Compound & Space group & Case & Functional & Remark & Result \\
\hline
Sr3P4 & Fdd2 & Ge on P's site, site 16b at 0.08 0.5 1.0 & DD-RSH-CAM & - & (0/+) CTL above the VBM 0.39 eV; (0/+) CTL below the CBM 1.21 eV; (-/0) CTL above the VBM 0.84 eV; (-/0) CTL below the CBM 0.76 eV \\
(010)-oriented C4H12CaO10 surface & P-1 & terminated by H over H and H & r2SCAN+rVV10 & - & change in distance of the outermost H atoms from the slab midplane on relaxation -0.07 Å \\
(100)-oriented Sc2Pt3Si2 surface & Pbam & terminated by Pt over Sc & r2SCAN meta-GGA & - & tensile surface stress τ averaged over in-plane directions 0.9 N/m \\
(010)-oriented C8H8CoN4O2S2 surface & P2_1/c & terminated by H over H and C & r2SCAN+rVV10 & - & cleavage energy Ecl 14.5 meV Å⁻²; tensile surface stress τ averaged over in-plane directions 0.0 N/m \\
ZrO2 & - & Ag migration by the interstitial mechanism, monoclinic, charge +2, unpaired electrons: 1 & RPA+ on r2SCAN's orbitals & The program warned of lost_moment; this method missed its lab check & migration energy for three-dimensional diffusion 2.77 eV \\
Ca8AsP3I4 & R-3m & O incorporated on the I sublattice, Wyckoff position 9d at (0.5, 0, 0.5) & r2SCAN+rVV10 with HSE06 band edges & further charges may be stable & number of unpaired electrons in the 0 charge state 1; number of unpaired electrons in the -1 charge state 0.00 \\
brownmillerite Sr2ScGaO5 & - & Ni incorporated on the Sc sublattice & HSE06 hybrid DFT & - & (0/+) CTL above the VBM 0.13 eV; (0/+) CTL below the CBM 4.38 eV; (-/0) CTL above the VBM 1.50 eV; (-/0) CTL below the CBM 3.00 eV \\
CdZn4Te4S & Imm2 & S vacancy & HSE06 hybrid DFT & further charges may be stable & (0/2+) CTL above the VBM 0.58 eV; (0/2+) CTL below the CBM 1.43 eV; (2-/0) CTL above the VBM 1.72 eV; (2-/0) CTL below the CBM 0.29 eV \\
(110)-oriented HfTi3N4 surface & Pm-3m & terminated by a half-occupied layer of Ti2N2 over HfTiN2 & r2SCAN meta-GGA & - & work function Φ 2.91 eV \\
(001)-oriented Ca2SbF surface & Cmce & terminated by Sb over Ca, from the bulk band edges & HSE06 hybrid DFT & - & valence band maximum below the vacuum level 4.20 eV \\
GaAl3N4 & P-43m & Fe incorporated on the Ga sublattice, growth conditions giving the lowest defect formation energy & r2SCAN with HSE06 band edges & - & energy of defect formation with the Fermi level at the gap centre 1.42 eV \\
(100)-oriented AuSb2F12 surface & P-1 & terminated by F over 2 F & r2SCAN+rVV10 & - & surface energy 0.18 J/m² \\